| Compound | Space group | System | Method | Remark | Result |
|---|---|---|---|---|---|
| water-driven Si-H bond cleavage of the silicon native oxide model Si(OSiH3)2(SiH3)-H in aqueous solution with H3PO4 assisting | - | 3 added explicit waters, c(etchant) = 1 mol/L, associative path instead of the lowest path located | r2SCAN-D4/SMD//B3LYP-D4 | this method missed its lab check | activation free energy at 25 °C (largest rise from the reactants or any earlier minimum) 80.0 kJ/mol |
| melt-quenched amorphous InGaZnO4 (quench rate 270 K/ps) | - | O atom (neighbours Ga at 1.88 Å (which has 4 O), Ga at 1.92 Å (4 O), In at 2.23 Å (4 O); 2.97 Å from the defect) at an O vacancy holding one H (charge 0; as H on metal; the missing O was bonded to 1 In and 2 Ga; nearest metals Ga at 1.7 Å, Ga at 1.7 Å, Zn at 2.9 Å, In at 3.4 Å and Zn at 3.5 Å) | r2SCAN | a learned potential made the glass; this form is never the stable one in HSE06 | integrated s spin density within the atom's PAW sphere 0.006 electrons; p contribution to the atom's net spin in its projector augmented-wave (PAW) sphere 0.053 electrons |
| Si(100)-(2×1), with one H on each dimer atom | - | band of the umbrella of CH3 bonded to O (mixed with the antisymmetric deformation of CH3 bonded to C; antisymmetric deformation of CH3 bonded to O; one mode per cell) at the reacting site after the step Si-H* + Hf(MeCp)2Me(OMe) → Si-Hf(MeCp)2(OMe)* + CH4, 1.2 nm² cell | r2SCAN+rVV10 | the product may have lower forms | harmonic frequency 1461 1/cm |
| alpha-quartz GeO2 | - | Al–N complex (Al(Ge)–N(O)), charge +1, C1 symmetry, local vibrational mode: the 2nd highest of 5 found about its light atoms, in a phonon gap | r2SCAN | its lab check passed, but had no case like this | harmonic vibrational frequency 701 1/cm; harmonic wavenumber after ¹⁴N → ¹⁵N isotopic substitution at the defect N atom 683 1/cm |
| Si diffusion along the symmetric tilt grain boundary of hcp Ru with boundary plane (11-23) and tilt axis [1-100] | - | - | r2SCAN | this method missed its lab check | Q ∥ [1-100] (incl. any defect formation) 1.64 eV; Q ∥ [11-2-2] (incl. any defect formation) 2.72 eV; activation energy in the easiest direction minus the bulk value -2.68 eV; segregation-corrected activation energy difference, Q_gb + E_seg − Q_bulk (easiest direction) -3.70 eV |
| a-In–Ga–Zn–O with cation ratio In:Ga:Zn = 3:1:1 | - | O atom (bonded to 2 In and 1 Ga; 2.73 Å from the defect) at interstitial H (charge -1; as a hydroxyl; nearest metals Zn at 2.5 Å, Ga at 2.7 Å, In at 2.7 Å, Zn at 2.7 Å and In at 2.9 Å) | r2SCAN | not checked against measurements; a learned potential made the glass; it may ionize in a larger cell; metals trap two of the electrons, and in HSE06 such forms are almost never as stable as charge +1; without the cell's charged background, about 0.2 eV higher per unit of positive charge; with the core hole its sign may differ | O 1s BE shift (initial state only) vs. mean O BE of the defect-free film 0.43 eV; initial-state O 1s core-level shift (CLS) from the same atom's binding energy in the pristine structure 0.21 eV |
| amorphous gallium-zinc oxide (5:1 Ga:Zn) | - | O atom (neighbours Ga at 1.83 Å (which has 4 O), Ga at 1.84 Å (4 O), Zn at 2.02 Å (5 O)), sample 7, generated by quenching, no defect introduced, smeared by 1 eV, energy axis anchored to the peak position measured for ZnO | r2SCAN with half a core hole | such values missed their lab check; a learned potential made the glass | rising-edge energy at 0.25 Mb in the O K-edge absorption spectrum 532.91 eV; O K-edge XAS intensity-weighted average energy (IWAE, 528–548 eV) 539.31 eV; position of the 1st of 3 absorption peaks at the O K edge 535.7 eV; energy of the 2nd of 3 peaks in the O K-edge XANES 541.7 eV; photon energy at the 3rd of 3 O K-edge absorption maxima 544.9 eV |
| aqueous cleavage of the Al-O bond of Al(OH)2(H2O)-OSi(OH)3 (a cluster model of a silicate of Al) by acetic acid | - | 3 additional explicit water molecules, 1 M etchant, alternative to the lowest pathway found, incoming group binds to the metal first | PBE0-D3(BJ)/SMD//B3LYP-D4 | this method missed its lab check; the metal has fewer neighbors than in many solids, so may react far more easily than its film; the metal may hold too few waters; ωB97M-V's barriers on metals are below measured ones; forms with a further bridge, which can be much lower, were left out | activation free energy at 25 °C (largest rise from the reactants or any earlier minimum) 50.6 kJ/mol |
| Si dangling bond (backed by two C and one N) with added SH near the interface of nitrided SiO2 on 4H-SiC(11-20) | - | distance 0.7 Å from interface 2 into 4H-SiC | HSE06 | one site in one model; the site was built around H, so may be tight; a lower structure may be missing; not checked against measurements | E_bind (>0 = bound) relative to free SH•, charge +1 before and after 0.97 eV; E_bind (>0 = bound) relative to free SH•, charge 0 before and after 2.64 eV; binding energy (positive if bound) relative to a free SH radical (Fermi level at the VBM of 4H-SiC) 1.23 eV; binding energy (positive if bound) relative to a free SH radical (Fermi level at mid-gap of 4H-SiC) 2.64 eV; binding energy (positive if bound) relative to a free SH radical (Fermi level at the CBM of 4H-SiC) 2.27 eV |
| aqueous-phase intermediate of Si-O bond breaking in cluster Si(CH3)F2-OSiH3 (low-k organosilicate model) by anionic OH⁻ | - | 3 further explicit waters, etchant at 1 mol/L, associative path; at this point: adduct | ωB97M-V/SMD//B3LYP-D4 | - | WBI(Si–O_leaving) 0.67; IAO partial charge of the central Si 1.85 e; q_IAO(leaving O) -1.02 e |
| wurtzite GaN | P63mc | B on Ga's site next to interstitial Be, charge +1, spin 1/2, about Cs symmetry, nucleus: Ga with 4 N at 1.93 to 2.08 Å, 2.5 Å from the atom with the most spin, mean of 2 alike | r2SCAN on HSE06 geometries | this charge is never the stable one; the isotropic part lacks core polarization; in a test radical the isotropic part was over 25% off the all-electron value | gallium-69 contact hyperfine constant -70.5 MHz; Ga-69 dipolar hyperfine constant A_dip (A∥ = A_iso + 2A_dip) 9.58 MHz |
| gaseous IrCp(vtms) | - | name: (cyclopentadienyl)(vinyltrimethylsilane)iridium | PBE0-D3(BJ)//ωB97X-D3(BJ) | not checked against measurements | vertical IE 6.44 eV; adiabatic IE 6.21 eV; EA (adiabatic, to the rearranged anion) 0.82 eV; vertical detachment energy of the rearranged anion 1.33 eV |